1. metallic rhodium (Rh) (space group Fm3̄m), free-standing (111) slab, 1.1 nm thick,, thickness: 5 atomic layers, adsorbate: F (ordered, top side only), coverage: 8 atoms/nm²: r2SCAN meta-GGA (remark: this method missed its lab check on elements' work functions) average work function of the top and bottom surfaces 5.96 eV
2. Mo3Si (space group Pm-3n), free-standing 0.78 nm thick (110) film, 9 atomic layers, both faces Si-terminated: RPBE on rescaled r2SCAN geometries (remark: this method missed its lab check on elements' work functions) WF 4.43 eV